amorphous SiO₂ surface with an OH density of 4.1 nm⁻², reaction O-[C4H12NSi]* + Hf(MeCp)2Me2 → O-Hf(MeCp)2Me* + [C4H12NSi]Me (Hf(MeCp)2Me2 = dimethylbis(methylcyclopentadienyl)hafnium) at a full inhibitor layer of bis(dimethylamino)dimethylsilane (bound by SiMe2(NMe2)2 + H* → SiC4H12N* + C2H7N; 2.1 per nm²), 1.45 nm² slab cell, gas phase at 10 Pa
functional: transition-state theory on ωB97M-V//r2SCAN+rVV10
remark: not checked against measurements; a higher saddle may lie on the way; from a constrained structure, not a true saddle; one patch of a glass that a learned potential made; the slab has a lower form; with estimated vibrations
log10 of the net rate per site in s⁻¹, ignoring competing reactions (150 °C): -25.4
log10 of the net rate per site in s⁻¹, ignoring competing reactions (250 °C): -21.1
log10 of the net rate per site in s⁻¹, ignoring competing reactions (350 °C): -18.2